Within transition-state theory on HSE06-D3(BJ)//r2SCAN+rVV10, the reaction O-H* + Cu(dmap)2 → O-Cu(dmap)* + Hdmap (Cu(dmap)2 = bis(1-dimethylamino-2-propoxo)copper) at a full inhibitor layer of (dimethylamino)trimethylsilane (bound by SiMe3(NMe2) + H* → SiC3H9* + C2H7N; 2.8 per nm²), less one molecule per cell, on a-SiO2 with an OH site density of 4.1 sites/nm² (at a gas pressure of 10 Pa, in a 1.45 nm² simulation cell) (remark: not checked against measurements; an unconfirmed saddle; one patch of a glass that a learned potential made; the slab has a lower form; with estimated vibrations) is found to have an Arrhenius activation energy for reaction from the adsorbed state (250 °C) of 0.92 eV, a log10(k/s⁻¹) from the adsorbed state at 250 °C of 3.0 and a log10 of the reactive sticking probability at 250 °C of -6.3.
The reaction Ru(tmm)(CO)3 → Ru(tmm)(CO)3* (between the inhibitors; Ru(tmm)(CO)3 = tricarbonyl(trimethylenemethane)ruthenium) at a full inhibitor layer of acetone (bound by acetone → C3H5O* + ½ H2; 4.4 per nm²), less one molecule per cell, on bare Ru(0001) (1.57 nm² cell, gas at 10 Pa) was studied in transition-state theory on r2SCAN+rVV10 (remark: not checked against measurements; a lower path may exist; from a constrained structure, not a true saddle; the inhibitors move aside, over an unknown barrier; the top may be a constrained point on the way into the layer; with estimated vibrations), where its Arrhenius activation energy for reaction from the adsorbed state (250 °C) equals 0.56 eV, its log10(ν / s⁻¹) of the reaction out of the adsorbed state at 250 °C equals 12.8, its log10(k/s⁻¹) from the adsorbed state at 250 °C equals 7.4, its log10 of the backward rate constant (s⁻¹) at 250 °C equals -13.6 and its log10 of the reactive sticking probability at 250 °C equals -4.7.
The reaction O-H* + GaMe3 → O-GaMe2* + CH4 (GaMe3 = trimethylgallium) at a full inhibitor layer of aniline (bound by aniline + OH* → C6H6N* + H2O; 4.2 per nm²) on amorphous HfO2 with 6.7 OH per nm² (1.19 nm² cell, gas at 10 Pa) was studied in transition-state theory on optB88-vdW//r2SCAN+rVV10 (remark: not checked against measurements; one patch of a glass that a learned potential made; with estimated vibrations), where its Arrhenius activation energy for reaction from the adsorbed state (250 °C) equals 1.35 eV, its log10(k/s⁻¹) from the adsorbed state at 250 °C equals -5.0, its log10 of the backward rate constant (s⁻¹) at 250 °C equals -9.3, its −k_B d ln k_des/d(1/T) of the gaseous product at 250 °C equals 0.07 eV, its log10 of the desorption rate constant of the gaseous product in s⁻¹ at 250 °C equals 11.9 and its log10 of the reactive sticking probability at 250 °C equals -16.0.
Within transition-state theory on optB88-vdW//r2SCAN+rVV10, the reaction Ru(EtCp)(NC4H4) → Ru(EtCp)* + NC4H4* (Ru(EtCp)(NC4H4) = (ethylcyclopentadienyl)(pyrrolyl)ruthenium) on clean (100) surface of TiN (at a gas pressure of 10 Pa, in a 1.16 nm² simulation cell) (remark: r2SCAN+rVV10 missed its lab check on sticking probabilities; a higher saddle may lie on the way; a lower, reacted state exists; an approximate top, which may be no true saddle; with estimated vibrations) is found to have an Arrhenius activation energy for reaction from the adsorbed state (250 °C) of 1.06 eV, a log10(k/s⁻¹) from the adsorbed state at 250 °C of 3.0, a log10 of the backward rate constant (s⁻¹) at 250 °C of -6.2 and a log10 of the reactive sticking probability at 250 °C of -0.3.
The reaction Ru(chd)(CO)3 → Ru(chd)(CO)2* + CO* (Ru(chd)(CO)3 = tricarbonyl(1,3-cyclohexadiene)ruthenium) at a full inhibitor layer of aniline (bound by aniline → C6H6N* + ½ H2; 5.4 per nm²), less one molecule per cell, on clean Cu(111) (at a gas pressure of 10 Pa, in a 1.48 nm² simulation cell) was studied in transition-state theory on optB88-vdW//r2SCAN+rVV10 (remark: not checked against measurements; from a constrained structure, not a true saddle; with estimated vibrations), where its Arrhenius activation energy for reaction from the adsorbed state (250 °C) equals 2.83 eV, its log10(k/s⁻¹) from the adsorbed state at 250 °C equals -14.7 and its log10 of the reactive sticking probability at 250 °C equals -27.5.
Within transition-state theory on r2SCAN+rVV10, the reaction [C3H4F3S]* + MoCl5 → Cl* + [C3H4F3S]MoCl4* at a full inhibitor layer of CF3C2H4SH (bound by CF3C2H4SH → C3H4SF3* + ½ H2; 6.1 per nm²), less one molecule per cell, on bare W(110) (1.48 nm² cell, gas at 10 Pa) (remark: not checked against measurements; from a constrained structure, not a true saddle; the reference layer relaxed to a lower form; the top may be a constrained point on the way into the layer; with estimated vibrations) is found to have an Arrhenius activation energy for reaction from the adsorbed state (400 °C) of 0.77 eV, a log10(ν / s⁻¹) of the reaction out of the adsorbed state at 400 °C of 11.8, a log10(k/s⁻¹) from the adsorbed state at 400 °C of 6.0, a log10 of the backward rate constant (s⁻¹) at 400 °C of -13.5 and a log10 of the reactive sticking probability at 400 °C of -7.7.